{"formula": "bare Ir(111) surface", "case": "band of the antisymmetric Mo-F stretch of F bonded to Mo (the higher in wavenumber of 2 such; one mode per cell) at the reacting site after the step MoF6 → MoF5* + F*, supercell cross-section 1.0 nm²", "xc": "DFT (PBEsol)", "remark": "the product may have lower forms", "avg. bond length (stretching bonds) [angstrom]": 1.836}
{"formula": "CsCl-type RuAl Σ3 (111)[1-10] symmetric tilt boundary with Sn replacing Al", "case": "solute coverage of 1.62 nm⁻²", "xc": "r2SCAN + Landauer transport", "remark": "this method missed its lab check on pure metals' clean boundaries; may not be converged", "increase in resistance-area product over the clean boundary [fΩ m²]": -0.19, "area-specific resistance [fΩ m²]": 1.31, "average reflection probability R [%]": 64.6, "area-normalized Landauer conductance [×10¹⁵ S/m²]": 0.4915}
{"formula": "polar orthorhombic ZrO2 (space group Pca2₁)", "case": "(101) film, biaxial strain ε = 0%, uniform switching, tetragonal pathway", "xc": "r2SCAN+rVV10", "remark": "not checked against measurements", "ferroelectric switching barrier [meV per formula unit]": 43.5, "switched charge density along c divided by two (Ps) [μC/cm2]": 53.8, "spontaneous polarization Ps perpendicular to the film plane [μC/cm2]": 38.7}
{"formula": "CH3O-precovered (7.8 nm⁻²), Si-terminated NbSi2(10-12) with adsorbed SiH3Cl", "case": "cell cross-section 1.53 nm^2", "xc": "RPBE//rev-vdW-DF2", "remark": "the same calculation in rev-vdW-DF2 missed its lab check on clean surfaces; the surface itself rearranges; an adsorbed state may be short-lived; it may split as it lands; it binds differently on the clean surface", "coverage-induced change in adsorption energy from the clean surface (positive if weaker) [eV]": 0.33}
{"formula": "NbAl3", "sg": "I4/mmm", "case": "D022 structure, in uniaxial strain normal to (100), lateral lattice held", "xc": "DFT (r2SCAN)", "minimum acoustic wave modulus ρv_min² (12% strain in tension) [GPa]": 47.3}
{"formula": "one H atom on free-standing graphene with a divacancy rebuilt as three pentagons and three heptagons", "xc": "transition-state theory on r2SCAN+rVV10", "remark": "not checked against measurements; bonds of the sheet break open; rough, by a factor of ten or more; no tunnelling", "log10 k (k in s⁻¹) for crossing the sheet's penetration barrier at 25 °C, starting from the landing site": -31.3, "log10 ν₀ for crossing through the sheet from the landing site, 25 °C (ν₀ in s⁻¹)": 13.8, "log10 k (k in s⁻¹) for crossing the sheet's penetration barrier at 400 °C, starting from the landing site": -6.5, "log10 ν₀ for crossing through the sheet from the landing site, 400 °C (ν₀ in s⁻¹)": 13.5}
{"formula": "NaCl-type MgO supercell (16 f.u.) with 1 Ge substituting for Mg and 1 Mg vacancy", "case": "minimum-energy configuration among those sampled, fully optimized, I4/mmm symmetry, a ≤ b ≤ c in pseudocubic notation", "xc": "DFT (PBEsol)", "remark": "the same calculation in r2SCAN+rVV10 missed its lab check", "soft-mode wavenumber along a [cm-1]": 228, "soft-mode frequency along the b axis [cm-1]": 228, "ω_soft (E ∥ c) [cm-1]": 342, "soft-mode share of the a-axis lattice permittivity": 0.11, "soft-mode fraction of the ionic dielectric tensor component ε_ion,bb": 0.11, "fractional soft-mode contribution to ε_ion along c": 0.11}
{"formula": "cubic Sc2O3", "sg": "#206", "case": "Ta substitutional on Sc, 24d Wyckoff site with 6 oxygen neighbors, average site–O distance 2.12 Å", "xc": "DD-RSH-CAM", "d_min(Ta–O), q = -1 [angstrom]": 1.96, "displacement of Ta from the lattice site in charge state -1 [angstrom]": 0.43, "d_min(Ta–O), q = -2 [angstrom]": 2.03, "displacement of Ta from the lattice site in charge state -2 [angstrom]": 0.48, "d_min(Ta–O), q = -3 [angstrom]": 2.01, "displacement of Ta from the lattice site in charge state -3 [angstrom]": 0.55}
{"formula": "zinc-blende SiGe", "sg": "#216", "case": "Mn in an interstitial position, an ordered alloy, charge 0, spin 3/2, about C3v symmetry, nucleus: Ge with 4 Si at 2.38 to 2.40 Å, 4.9 Å from the atom with the most spin", "xc": "hybrid DFT (HSE06)", "remark": "the ground state is unsure; the isotropic part lacks core polarization", "principal HFCC A(⁷³Ge), smallest in magnitude [MHz]": -3.23, "⁷³Ge A-tensor principal component (second largest in magnitude) [MHz]": -3.23, "principal ⁷³Ge HFCC of greatest magnitude [MHz]": -4.48}
{"formula": "pristine Ta(110)", "case": "surface Ta atom (bonded to 10 Ta, and to O of the adsorbate; 0.1 Å above the adsorbate-free surface's top heavy atom; one of 4 alike) beside reacted O2 (split into 2 × O (on Ta)), 0.81 nm⁻² coverage", "xc": "r2SCAN on r2SCAN+rVV10 geometries", "remark": "other products may be lower", "ground-state q_Bader(Ta) [e]": 0.31, "final-state partial charge on Ta from Bader analysis, including the charge of the core hole [e]": -0.35, "peak-to-peak variation of the initial-state tantalum 4f7/2 shift among like atoms [eV]": 0.12}
{"formula": "diffusion of the Mo vacancy along the coincidence interface of tetragonal MoSi2(110) with N-terminated TiN(111)", "case": "coincidence-site match of 4:9 surface cells, θ = 0.1°, TiN strain 0.9%, 0.6%", "xc": "DFT (r2SCAN)", "remark": "this method missed its lab check; an idealized interface; not relaxed in its magnetic state", "migration energy barrier in the [-111] direction [eV]": 1.70, "Em in the plane, perpendicular to [-111] [eV]": 1.70, "minimum migration barrier over directions, relative to the bulk value [eV]": -4.20, "migration barrier in the easiest direction minus the bulk's, plus the segregation energy [eV]": -7.22}
{"formula": "rutile TiO2, clean (110) surface", "case": "ordered monolayer of the amine C4H11N (R-NH2 → RNH2*, R = butyl), coverage 5.23 molecules nm⁻², 2 per surface cell", "xc": "optB88-vdW on rev-vdW-DF2 geometries", "remark": "not checked against measurements; sensitive to the slab's thickness; not every molecule is bonded to the surface", "SAM formation energy per molecule vs the unfunctionalized surface and gas-phase precursor (negative if exothermic) [eV]": -1.42}